Calculated properties

low quartz (silicon dioxide), substitutional zinc impurity at the silicon site, charge -2; DFT-r2SCAN (remark: such values missed their lab check); initial-state chemical shift of the O 1s binding energy with respect to the defect-free host, averaged over 4 atoms located 1.9 Å from the center of the defect -3.75 eV; initial-state O 1s core-level binding energy shift relative to the pristine crystal, averaged over 4 atoms at 3.5 Å from the defect center (lower value of 2 inequivalent site types at that distance) -1.75 eV; O 1s BE(defective) − BE(pristine), initial state only, single atom, higher-valued of 2 kinds of site at 3.5 Å from the defect centre -1.49 eV; initial-state chemical shift of the oxygen 1s binding energy for one atom 3.6 Å from the centre of the defect, referenced to the perfect lattice -1.46 eV; initial-state chemical shift of the oxygen 1s binding energy for one atom 4.0 Å from the centre of the defect, referenced to the perfect lattice -1.35 eV
monoclinic HfO2 in P21/c, interstitial Au, charge +1; DFT-r2SCAN (remark: such values missed their lab check); initial-state chemical shift of the oxygen 1s binding energy for one atom 2.1 Å from the centre of the defect, referenced to the perfect lattice 1.24 eV; initial-state O 1s core-level binding-energy shift relative to the perfect crystal (single atom 2.2 Å from the defect center, lower value of the 2 inequivalent sites at that distance) 0.69 eV; O 1s BE(defective) − BE(pristine), initial state only, single atom, higher-valued of 2 kinds of site at 2.2 Å from the defect centre 0.83 eV; initial-state O 1s core-level binding energy shift relative to the pristine crystal, averaged over 2 atoms at 2.6 Å from the defect center (lower value of 2 inequivalent site types at that distance) 0.29 eV; O 1s BE(defective) − BE(pristine), initial state only, single atom, higher-valued of 2 kinds of site at 2.6 Å from the defect centre 0.37 eV; initial-state chemical shift of the oxygen 1s binding energy for one atom 2.8 Å from the centre of the defect, referenced to the perfect lattice 0.10 eV